hybrid DFT (HSE06) predicts that Sn4Ge4SeSTe6 (P-1) has a mean nearest-neighbour (NN) distance of sulfur for a coordination number of 6 of 2.939 angstrom. MS1 gives a (0001)-oriented slab of CoNi3Cu2 (ca. 12 Å thick, outermost nickel exchanged for platinum) a D(E) averaged from about 0.2 eV below to about 0.2 eV above E_F of 0.697 states/eV per atom and a maximum site-projected spin moment of 1.922 μ_B. r²SCAN+rVV10 predicts that the (110) surface plane of B2 ScAg (14.4 Å slab) has a D(E) averaged from about 0.2 eV below to about 0.2 eV above E_F of 0.905 states/eV per atom. DFT-PBEsol predicts that BaScAgS2Se (Cmcm) has a bulk modulus K of 55 GPa. DFT (r2SCAN) gives a (101)-oriented slab of Sr3Ca4 (~9 Å slab cut parallel to the {710} planes of the cubic parent structure) a D(E) averaged from about 0.2 eV below to about 0.2 eV above E_F of 1.155 states/eV per atom. PET-OMat-S (machine-learned potential) predicts that LaPtPdIn (R3m) has a heat of formation of -0.9 eV per atom. LDA+U predicts that the Pt_Zn defect in chalcopyrite ZnSiP2 (25% Pt doping) has a maximum site-projected spin moment of 0.023 μ_B. HSEsol predicts that the (100) surface plane of CaNiO3 (I4/mcm) (7.6 Å slab) has a theoretical VBM–CBM gap of 0.0 eV. r²SCAN+SOC predicts that Ba6PtAu2Zn (R3) has a D(E) averaged from about 0.4 eV below to about 0.4 eV above E_F of 0.787 states/eV per atom. hybrid DFT (HSE06) gives the Ge_Bi defect in Bi2SiO5 (Cmc21) (1/8 substitution) a unit-cell edge length a of 15.32 angstrom, a lattice constant b of 5.509 angstrom, a length of lattice vector c of 5.368 angstrom, a mean dopant–neighbour distance over the 6 closest atoms of 2.234 angstrom and a relative change in volume per atom of 0.580 %. DFT-PBEsol gives the neutral Mo_Zr defect (8-fold site) in Zr3MoRh2 (P4/mmm) (relative to the pure elements, supercell of 24 atoms) an E_form of 2.6 eV. r²SCAN+SOC predicts that the (110) surface plane of Pt2Au (I4/mmm) (7.9 Å slab) has a D(E) averaged from about 0.2 eV below to about 0.2 eV above E_F of 1.081 states/eV per atom. r²SCAN+D3(BJ) gives ZnSnO3 (R3m) a unit-cell edge length a of 3.275 angstrom, a length of lattice vector c of 19.85 angstrom, a density ρ of 6.269 g/cc, a mean nearest-neighbour distance of 2.021 angstrom and an average interlayer distance d of 6.618 angstrom. r²SCAN+D3(BJ) predicts that Ga2TeS4 (C2/m) has a heat of formation of -0.6 eV per atom. GLLB-SC predicts that Ga4SeSTe4 (Cm) (remark: doubtful) has an electron effective mass of 0.17 m₀. DFT (LDA) predicts that Nb4WC2N3 (P3m1) has a D(E) averaged from about 0.4 eV below to about 0.4 eV above E_F of 0.352 states/eV per atom. DFT-PBEsol gives KAg3ZrS4 (P-43m) a bulk modulus K of 39 GPa. DFT (r2SCAN) gives CsRbMg4Hg4As6 (Fmmm) (remark: doubtful) a reciprocal of the direction-averaged inverse hole effective mass of 0.176 m₀. DFT (r2SCAN) gives the Pb_Al defect in Ti2Al (I4/mmm) (1/9 substitution) a D(E) averaged from about 0.4 eV below to about 0.4 eV above E_F of 0.869 states/eV per atom. WC predicts that Rb2IBrF2 (Cmcm) has a theoretical VBM–CBM gap of 1.8 eV. SG4 predicts that the (100) surface plane of LuB2C (Pbam) (13.3 Å slab) has a D(E) averaged from about 0.2 eV below to about 0.2 eV above E_F of 0.204 states/eV per atom. BEEF-vdW gives ordered GaP0.5As0.5 (Pmc21) a volume of 22 A^3/atom. HISS gives MgAu2Sn (P4/mmm) a D(E) averaged from about 0.4 eV below to about 0.4 eV above E_F of 0.267 states/eV per atom. DFT-PBEsol gives the (11-20) surface plane of AuCu2InSn4 (P-3m1) (10.8 Å slab) a D(E) averaged from about 0.2 eV below to about 0.2 eV above E_F of 0.437 states/eV per atom.